Simulation summary

Q: What does r2SCAN meta-GGA give for an In atom (bonded to 6 O; 3.86 Å from the defect) at interstitial H (charge -1; as H on metal; nearest metals In at 1.7 Å, In at 3.1 Å, In at 3.1 Å, In at 3.2 Å and In at 3.5 Å) in In$_2$O$_3$ in the amorphous phase (remark: not checked against measurements; a learned potential made the glass; usually not the lowest form at this charge; includes a lasting rearrangement of the glass; without the cell's charged background, about 0.2 eV higher per unit of positive charge; with the core hole its sign may differ)?
A: The initial-state In 1s core-level binding energy shift relative to the In average in the defect-free film is -0.11 eV and the In 1s binding energy shift in the initial-state approximation, relative to the same atom without the defect is 0.10 eV.

Q: What does r2SCAN ΔSCF on HSE06 geometries give for an In atom (bonded to 5 O at 2.05 to 2.21 Å; 5.7 Å from the defect's centre; 3.4 Å into the amorphous InGaZnO4 from the interface) at an O vacancy with added H (charge +3; 0.6 Å into the amorphous InGaZnO4 from the interface) in a stack of a-SiO$_2$ on a-InGaZnO$_4$ (model 2) (remark: atoms' shifts narrowly missed their lab check; one small model of the interface; includes a wider rearrangement of the stack; atoms move off their sites; the passivant doesn't stay bonded at the defect)?
A: The In 3d core-level shift relative to the same atom in the defect-free structure is 0.72 eV.

Task: estimate the PBE0-D3(BJ) on r2SCAN+rVV10 geometries result for the reaction Si-O + HCl → Si-Cl + H-O of one molecule with one Si-O bond in densified amorphous SiO2 (at one 1.62 Å bond picked as typical, with the attacked Si bonded to 4 O, and the leaving O to 2 Si at an angle of 137° to the bond) (remark: barely checked against measurements; the glass is a bond-switching model; probably about 0.2 eV too low, to judge by coupled cluster on molecules; the highest of 2 saddles).
Answer: transition-state energy relative to the gas-phase molecule and pristine glass 2.62 eV and activation energy E$_a$ from the lowest-energy pre-reaction state at the bond 1.16 eV

Task: estimate the result of a mean-field microkinetic model on rev-vdW-DF2 (worse than guessing on published processes) for Cu(111) surface under thermal ALD of Cu with [CuCl]3 and B$_2$H$_6$ supplied in turn (doses: 10 Pa for 2 s then 100 Pa for 10 s, with 5 s purges) (remark: this model missed its lab check; growth may be false or begin too cold, as the functionals may put it too far downhill; the film may be impure).
Answer: upper bound of the ALD temperature window, 50–400 °C scan 125 °C

Task: estimate the LAK on r2SCAN geometries result for a Ga atom (bonded to 5 O and 1 H; to 5 O without the defect; 1.89 Å from the defect) at interstitial H (charge -1; as H on metal; nearest metals In at 1.8 Å, Ga at 1.9 Å, Zn at 2.5 Å, Zn at 3.2 Å and In at 3.3 Å) in amorphous In-Ga-Zn oxide (In:Ga:Zn = 2:1:3) (remark: such values missed their lab check; a learned potential made the glass; usually not the lowest form at this charge; includes a lasting rearrangement of the glass).
Answer: ⁷¹Ga quadrupole coupling C_Q (eQV_zz/h) -20.0 MHz

Q: What does r2SCAN meta-GGA give for the O–Ge complex ($\mathrm{O_{N}}$–$\mathrm{Ge_{Al}}$) in wurtzite AlN (charge 0, Cs symmetry, atom: the defect's O, with 3 Al as neighbours)?
A: The maximum eigenvalue of the atom's 3×3 on-site Hessian block (all other atoms frozen) is 23.5 eV/Å², the on-site force constant along the intermediate principal axis (all other atoms fixed) is 22.9 eV/Å² and the lowest eigenvalue of the single-atom Hessian (all other atoms frozen) is 9.30 eV/Å².

Q: What does r2SCAN ΔSCF on r2SCAN+rVV10 geometries give for an O atom (in CH3AlClO3; bonded to H and O; accepting an H bond from O, donating an H bond to Cl) of the adsorbed product of the step O-AlMeCl* + O3 → O-AlCl(CH2-OOOH)* (earlier: AlMe2Cl monomer binds at O-H and loses Me as CH4) on hydroxylated (0001) surface of α-Al$_2$O$_3$ with a bridging OH density of 15.3 nm⁻² (coverage 0.73 per nm²) (remark: its lab check passed, but had no case like this; the product may have lower forms)?
A: The initial-state part of BE(O 1s) − BE(substrate O 1s) is 2.80 eV.

Q: What does harmonic transition-state theory on optB88-vdW//rev-vdW-DF2 give for the decomposition of adsorbed SiH$_3$N(CH$_3$)$_2$ to adsorbed N(CH$_3$)$_2$ and SiH$_3$ over Co/Si-terminated CoSi(100) with 13.7 preadsorbed silicon atoms per square nanometer (1.17 nm² cell) (remark: the same calculation in rev-vdW-DF2 missed its lab check on clean surfaces' barriers; may be too fast, as any rise to the separated fragments isn't counted)?
A: The log10 k$_{fwd}$ (s⁻¹) at 200 °C is 7.7, the log10 k$_{fwd}$ (s⁻¹) at 300 °C is 8.6, the log10 k$_{fwd}$ (s⁻¹) at 400 °C is 9.2 and the log10 of the reactive uptake coefficient per gas-surface collision at T = 300 °C is -1.3.

Q: What does r2SCAN meta-GGA give for an interstitial carbon atom paired with a substitutional phosphorus atom on the molybdenum site in cubic Mo (space group Im-3m) (108-site supercell, 3.54 Å apart, sharing 2 host neighbours, C beside 6 Mo) (remark: not checked against measurements; the interaction reaches far, so further shells and periodic images may matter)?
A: The binding energy (positive for attraction) is 0.111 eV.

Task: estimate the r2SCAN ΔSCF result for vanadium (V, which isn't a vacancy) on Si's site next to interstitial C in 4H-SiC (space group P63mc) (4H polytype, charge +3, on the Si site with 4 C at 1.88 to 1.89 Å, atom: Si with 4 C at 1.83 to 2.31 Å and 1 V at 2.55 Å, 2.6 Å from the defect) (remark: such values missed their lab check; the frozen core may make Si's shifts 10 to 20% too large).
Answer: Si 2p core-level shift relative to the same site in the perfect crystal 1.89 eV, Si 2p core-level binding energy shift relative to the average over Si sites in the perfect crystal 1.91 eV, initial-state term of ΔE$_B$(Si 2p) (defective minus perfect crystal, same site) 2.07 eV and core-hole screening component of the silicon 2p XPS chemical shift vs. the same crystallographic site in the defect-free crystal -0.18 eV

Q: What does rev-vdW-DF2 give for an ordered monolayer of the sulfonic acid C18H38O3S (R-SO3H → RSO3* + ½ H2, R = octadecyl) on bare Ag(111) (3.47 molecules per nm², 1 per cell) (remark: this kind of calculation missed its lab check; such tilts were far too large)?
A: The tilt angle of the tails relative to the surface normal is 51 degrees.

Q: What does GGA-PBEsol give for Co (space group P63/mmc) (in tension along [0001], other stresses relaxed) (remark: past the first instability in PBEsol)?
A: The lowest normal-mode frequency of a small supercell at tensile strain ε = 12.5% (centre-of-mass translations omitted, negative for an unstable mode) is -2.07 THz and the lowest normal-mode frequency of a small supercell at tensile strain ε = 20% (centre-of-mass translations omitted, negative for an unstable mode) is -3.92 THz.

Q: What does HSE06 hybrid DFT give for the Ge–Ge complex ($\mathrm{Ge_{Si}}$–$\mathrm{Ge_{Si}}$) in β-Si$_3$N$_4$ (space group P6$_3$/m) (charge -1, spin 1/2, about C1 symmetry, nucleus: Si with 4 N at 1.70 to 1.75 Å, 3.15 Å from the atom with the most spin) (remark: this charge is never the stable one; the isotropic part lacks core polarization)?
A: The ²⁹Si isotropic hyperfine coupling constant is -20.2 MHz and the anisotropic HF interaction constant b for ²⁹Si (defined by A∥ = a + 2b) is -1.09 MHz.

Task: estimate the HSE06 hybrid DFT result for Ti on Ga's site next to interstitial H in beta-Ga2O3 (space group C2/m) (on the Ga site with 6 O neighbours at a mean 2.00 Å, net spin 0 μB at charge +2 and 1 μB at charge +1, in a metastable form at charge +1) (remark: the pair isn't bound at some charges; such values missed their lab check).
Answer: ΔE$_{rel}$ at q = +2, initial geometry q = +1 1.06 eV, Huang–Rhys factor in charge state +2, starting from the geometry of charge state +1 18, accepting-mode phonon energy ħΩ for charge state +2, along the +2/+1 configuration coordinate 54 meV, ΔE$_{rel}$ at q = +1, initial geometry q = +2 1.07 eV, Huang–Rhys factor in charge state +1, starting from the geometry of charge state +2 19 and accepting-mode phonon energy ħΩ for charge state +1, along the +2/+1 configuration coordinate 51 meV

Task: estimate the r2SCAN+rVV10 result for a t-Hf$_{0.5}$Zr$_{0.5}$O$_2$ (101) slab in vacuum (P42/nmc, 6 cation layers) (indexed on a 3.6 × 3.6 × 5.2 Å cell, Hf and Zr in alternate planes, bare, doped with 1 Y for Hf and 1 interstitial H per 45 Å² cell, dopants in the middle layers) (remark: not checked against measurements; the doped film is only metastable).
Answer: mean Δ bond vector, doped vs undoped, cation layer 1 from the surface, symmetrized over both faces 0.12 Å, mean Δ bond vector, doped vs undoped, cation layer 2 from the surface, symmetrized over both faces 0.11 Å and mean Δ bond vector, doped vs undoped, cation layer 3 from the surface, symmetrized over both faces 0.22 Å

Task: estimate the binary-encounter-Bethe (BEB) theory on G0W0 levels//ωB97X-D3(BJ) result for gaseous ZnMe(StBu) (name: (tert-butanethiolato)(methyl)zinc) (remark: not checked against measurements).
Answer: total ionisation cross section σ$_{ion}$ for 70 eV electrons 22.0 Å², total ionisation cross section σ$_{ion}$ for 100 eV electrons 21.3 Å², total ionisation cross section σ$_{ion}$ for 200 eV electrons 17.1 Å², total ionisation cross section σ$_{ion}$ for 500 eV electrons 10.3 Å² and total ionisation cross section σ$_{ion}$ for 1000 eV electrons 6.33 Å²

Q: What does HSE06-D3(BJ)//r2SCAN+rVV10 give for the ligand transfer Cl* + BBr3 → Br* + BClBr2, which hands Br to a top Cu atom (originally bonded to 3 Cl) on CuCl(110) (1.60 nm² cell) (remark: r2SCAN+rVV10 missed its lab check on barriers; includes a rearrangement after desorption; the ligand ends on another atom; the whole slab distorted, so it may not be the real surface)?
A: The overall energy barrier, desorption included (largest energy rise from any state to any later state) is 0.74 eV.

Q: What does HSE06 hybrid DFT give for Si on Zr's site next to interstitial O in monoclinic ZrO2 (space group P21/c) (charge +1, spin 1/2, about C1 symmetry, nucleus: Zr with 7 O at 2.06 to 2.25 Å, 3.01 Å from the atom with the most spin) (remark: the isotropic part is numerically unsure by about 3 MHz; the isotropic part lacks core polarization)?
A: The ⁹¹Zr isotropic hyperfine coupling constant is -6.77 MHz.

Task: estimate the RPBE on r2SCAN geometries result for the recoil ejection of SiCl from the surface of H-terminated Si(100)-(2×1) (initially one H per dimer atom) with 1.7 H atoms per nm² replaced by Cl (kick along the outward normal to the group SiCl as a whole, which has 3 Si-Si bonds to the surface and whose Si lies 1.95 Å below the highest atom, 1.18 nm² cell at 0 K) (remark: the same calculation in r2SCAN missed its lab check on differences between elements' cohesive energies).
Answer: single-point removal energy of neutral SiCl with no geometry optimization 5.52 eV

Q: What does RPBE give for Ta diffusion along the Σ13 (31-40)[0001] symmetric tilt grain boundary in hcp Ru (remark: the same calculation in r2SCAN missed its lab check)?
A: The [0001] diffusion activation energy, migration plus any defect formation is 3.04 eV and the [5-720] diffusion activation energy, migration plus any defect formation is 3.35 eV.

Q: What does rev-vdW-DF2 give for CCHCC on the Al-precovered (15.6 atoms nm⁻²), Al/Ir-terminated IrAl(110) surface (1.02 nm² cell) (remark: an adsorbed state may be short-lived)?
A: The adsorption-induced work function change is -0.27 eV and the wavenumber of the stiffest harmonic adsorbate mode is 3088 1/cm.

Q: What does HSE06 hybrid DFT give for the Y–In complex ($\mathrm{Y_{Hf}}$–$\mathrm{In_{Hf}}$) in monoclinic HfO$_2$ (space group P2$_1$/c) (charge -1, spin 1/2, about C1 symmetry, nucleus: Y with 7 O at 2.17 to 2.34 Å, part of the defect, 4.3 Å from the atom with the most spin) (remark: this charge is never the stable one; the isotropic part lacks core polarization)?
A: The ⁸⁹Y HFC principal value (smallest in magnitude) is -0.96 MHz, the ⁸⁹Y HFC principal value (middle in magnitude) is -0.99 MHz and the ⁸⁹Y principal hyperfine coupling constant (largest in magnitude) is -2.55 MHz.

Q: What does HSE06 hybrid DFT give for a Li dopant on a Mg site ($\mathrm{Li_{Mg}}$) in orthorhombic ZnMgO$_2$ (space group Pmc2$_1$) (an ordered alloy)?
A: The minimum Li–O interatomic distance in charge state +1 is 1.85 Å, the Li off-site displacement, q = +1 is 0.33 Å, the minimum Li–O interatomic distance in charge state 0 is 1.89 Å, the Li off-site displacement, q = 0 is 0.26 Å, the minimum Li–O interatomic distance in charge state -1 is 1.97 Å and the Li off-site displacement, q = -1 is 0.02 Å.

Q: What does HSE06 on r2SCAN+rVV10 geometries give for 2H-WSe$_2$:Te (P63/mmc, 6.25% Se-site substitution, [Te] = 2.0×10²¹ cm⁻³) (bulk layered crystal, periodic array of neutral dopants, at the undoped r2SCAN+rVV10 lattice, no spin-orbit coupling) (remark: this method missed its lab check)?
A: The calculated E$_g$(doped) − E$_g$(undoped), taken between host-like band edges is -0.061 eV.

Task: estimate the HSE06 hybrid DFT result for the F–C complex ($\mathrm{F_{S}}$–$\mathrm{C_{S}}$) in 2H-MoS$_2$ (2H polytype, at the measured lattice, charge 0, C3v symmetry).
Answer: ⟨d(C–Mo)⟩ over 3 Mo neighbors of the defect C 1.993 Å and ⟨d(F–Mo)⟩ over 3 Mo neighbors of the defect F 2.279 Å

Task: estimate the DD-PBE0 result for H at an interstitial site in amorphous Ga-Sn-Zn oxide (Ga:Sn:Zn = 1:2:4 at. ratio) (remark: a learned potential made the glass; not checked against measurements).
Answer: site-to-site spread (1σ) in the energy of an OH group next to two trapped electrons, referenced to the hydride, for charge state -1 0.43 eV

Q: What does r2SCAN+rVV10 give for a top Hf atom (originally bonded to 6 F) carrying 4 hfac (the surface has 4 F fewer) on (-111) surface of HfF$_4$ (1.78 nm² cell) (remark: a state may be metastable)?
A: The Bader charge on Hf is 2.82 e, the summed ligand Bader charge is -2.83 e, the outward shift of the Hf atom is 3.47 Å and the remaining surface coordination of the Hf atom, ligands excluded is 0.

Task: estimate the RPBE-D3//r2SCAN+rVV10 result for AsH$_3$ adsorbed on bare wurtzite-phase ZnO(10-10) (coverage 0.75 per nm², intact) (remark: not checked against measurements).
Answer: electronic adsorption energy ΔE$_{ads}$, exothermic negative -0.83 eV

Q: What does r2SCAN meta-GGA give for the 12 O atoms (those within 4 Å of the defect) at an O vacancy (charge +2; the missing O was bonded to 1 In, 1 Ga and 1 Zn; nearest metals Ga at 2.4 Å, In at 2.5 Å, Zn at 2.6 Å, Ga at 2.8 Å and Zn at 3.3 Å) in low-density amorphous InGaZnO$_4$ (5.24 g/cm³) (remark: not checked against measurements; a learned potential made the glass; without the cell's charged background, about 0.2 eV higher per unit of positive charge)?
A: The initial-state contribution to the mean oxygen 1s binding-energy shift from the same atoms in the absence of the defect is 0.24 eV.

Task: estimate the harmonic transition-state theory on rev-vdW-DF2 result for the decomposition of surface-bound Si$_3$H$_8$ to surface-bound SiH$_3$SiH$_2$SiH$_2$ and H on Si-terminated CoSi$_2$(111) bearing an EtCp precoverage of 3.4 per nm² (1.49 nm² cell) (remark: this method missed its lab check on clean surfaces' barriers; the layer has a lower arrangement that the search missed; the barrier may be too high, as the path starts above the reactants' lowest state).
Answer: log10 k$_{fwd}$ (s⁻¹) at 200 °C -9.2, log10 k$_{fwd}$ (s⁻¹) at 300 °C -5.7, log10 k$_{fwd}$ (s⁻¹) at 400 °C -3.3 and log10(reaction probability per collision from the gas) at 300 °C, site blocking by the layer ignored -18.7

Q: What does r2SCAN meta-GGA give for a Zn atom (bonded to 4 O; 3.02 Å from the defect) at interstitial H (charge -1; as H on metal; nearest metals Zn at 1.6 Å, In at 1.9 Å, In at 2.3 Å, Zn at 3.0 Å and Zn at 3.5 Å) in amorphous InGaZnO_x (In/Ga/Zn molar ratio 3/1/1) (remark: not checked against measurements; a learned potential made the glass; usually not the lowest form at this charge; without the cell's charged background, about 0.2 eV higher per unit of positive charge; with the core hole its sign may differ)?
A: The initial-state Zn 1s core-level binding energy shift relative to the Zn average in the defect-free film is -0.23 eV and the Zn 1s binding energy shift in the initial-state approximation, relative to the same atom without the defect is -0.11 eV.

Q: What does DD-PBE0 on HSE06 geometries give for a Cu dopant on an Y site ($\mathrm{Cu_{Y}}$) in cubic Y$_2$O$_3$ (charge +1, spin 1/2, on the Y site with 6 O at a mean 2.28 Å, about C1 symmetry, nucleus: Y with 6 O at 2.21 to 2.37 Å, 2.37 Å from the atom with the most spin)?
A: The net unpaired spin inside the atomic Voronoi polyhedron is -0.005 electrons.